[DFT-PBEsol] C40 NbSi2 (space group P6422), (0001) surface, 8.8 Å film: surface energy = 2.50 J/m²
[PET-OMat-S (machine-learned potential)] FeAl (space group Pm-3m), (110) surface, 16.3 Å film: surface energy = 1.85 J/m²
[PET-OMat-S (machine-learned potential)] intermetallic NbTi (space group Cmmm, No. 65), (100) face, slab thickness = 4.8 Å: surface energy = 1.70 J/m²
[PET-OMat-S (machine-learned potential)] calcium carbide-II, (010) face, slab thickness = 6.1 Å: surface energy = 0.89 J/m²
[PET-OMat-S (machine-learned potential)] dhcp cobalt (space group P6_3/mmc, No. 194), (10-10) face, slab thickness = 8.6 Å: surface energy = 2.27 J/m² [experimental value: Co (phase not stated): mean surface energy 2.282 J/m² (high temperature, printed temperature unit doubtful)]
[DFT-PBE] lutetium (Lu) (space group P6_3/mmc, No. 194), (0001) face, slab thickness = 16.4 Å: surface energy = 1.15 J/m²
[PET-OMat-S (machine-learned potential)] La4N2S3 (space group Pnnm), (100) surface, 13.6 Å film (remark: doubtful: the cells may differ in a second way, such as a distortion that only some of them made, so their differences needn't come from the stated change): surface energy = 1.01 J/m²
[revPBE] cobalt tetraboride (CoB4) (space group Pnnm, No. 58), (010) face, slab thickness = 10.6 Å (remark: doubtful: it includes the strain energy of another functional's geometry): surface energy = 2.93 J/m²
[DFT-PBEsol] ordered Sn0.5Ge0.5Te (space group Cm, No. 8), (010) face, slab thickness = 12.9 Å: surface energy = 0.33 J/m²
[MACE-MPA-0 (machine-learned potential)] ordered Si1.5Ge0.5C (space group I-4m2, No. 119), (100) face, slab thickness = 8.2 Å: surface energy = 1.50 J/m²
[PET-OMat-S (machine-learned potential)] intermetallic NiAl2 (space group C2/m, No. 12), (100) face, slab thickness = 18.9 Å: surface energy = 1.39 J/m²
[PBE+U] tetragonal zircon bismuth vanadate (space group I4_1/amd, No. 141), (110) face, slab thickness = 10.5 Å: surface energy = 0.49 J/m²